DFT results

Crystal & Method & Shortest distance across [Å] & Interface dipole [eV] \\
\hline
fcc Al(100)/orthorhombic SrCaSn(101) stack, coincidence cell 3 & r2SCAN+rVV10 & 2.78 & 1.73 \\
Fm-3m CoSi2(110) on R-3m B6P(10-11) & r2SCAN+rVV10 & 1.99 & -0.685 \\
tetragonal FePt(001)/tetragonal ZnGa2Se4(001) stack, coincidence cell 3 & r2SCAN+rVV10 & 2.36 & -0.420 \\
trigonal ZrTe2(0001)/tetragonal BaO2(110) stack & r2SCAN+rVV10 & 3.52 & 1.63 \\
hexagonal Zr(0001)/cubic MgAl2O4(111) stack & r2SCAN+rVV10 & 2.17 & 4.03 \\
cubic V3Si(110)/orthorhombic BaMgF4(010) stack & r2SCAN+rVV10 & 2.08 & 1.79 \\
hexagonal CrSb(10-10)/hexagonal MoS2(0001) stack & r2SCAN+rVV10 & 3.12 & -0.0686 \\
Fm-3m TiN(100) on R-3m AgInO2(01-12) & r2SCAN+rVV10 & 1.85 & -1.59 \\